Ba2LaAcO4Br2 [Amm2], in the Ba2LaAcO4I2 lattice / hybrid DFT (HSE06) / theoretical direct band gap 4.437 eV / median optical transition energy 9.384 eV
VNi5Cu2 [I4/mmm] / DFT (r2SCAN) / density of states N(E) averaged over approximately EF ± 0.2 eV 0.689 states/eV per atom
MgTe [R-3m] / DFT-LDA / electron effective mass 0.17 m₀
CSe2 [P4_2/mnm], +0.75% [110]/[001] shear strain / MACE-MPA-0+D3(BJ) (machine-learned potential) / energy relative to the unstrained structure 0.015 meV/atom / stress in shear 0.021 GPa
VReFe4 [F-43m], +2% isotropic strain within the (001) plane / DFT (PBEsol) / average volume per atom 11.5 Å^3/atom
Pd7Al3 [C2/m] / SevenNet-l3i5 (machine-learned potential) / lowest zone-center optical phonon frequency (negative if imaginary) 78.13 cm-1
Ca2CO4 [Pnma], on the lattice of Ca2SiO4 / DFT (r2SCAN) / theoretical direct band gap 3.813 eV
Rh3PtAl4 [Pmmm] / DFT (PBEsol) / elastic Debye temperature θD 453.4 K